zinc metastannate (#155); LDA+U; θ<sub>D</sub> from the mean sound velocity: 452.1 K
ScAlO3 (P4/mbm); MACE-MPA-0 (machine-learned potential); θ<sub>D</sub> from the mean sound velocity: 828.9 K
B2 FeCo; DFT (PBEsol); θ<sub>D</sub> from the mean sound velocity: 527.4 K
In5Sb2As3 (C2); PET-OMat-S+D3(BJ) (machine-learned potential); θ<sub>D</sub> from the mean sound velocity: 211.0 K
Y<sub>2</sub>AlN<sub>3</sub> (#71); DFT (PBEsol); θ<sub>D</sub> from the mean sound velocity: 614.9 K
CaAl<sub>2</sub>HfO<sub>6</sub> (#123); DFT (PBE); θ<sub>D</sub> from the mean sound velocity: 708.3 K
CuAu-ordered Ga<sub>0.5</sub>Al<sub>0.5</sub>N (#115); DFT (PBE); θ<sub>D</sub> from the mean sound velocity: 723.0 K
RuFeSe4 (P2/m); DFT-LDA; θ<sub>D</sub> from the mean sound velocity: 456.1 K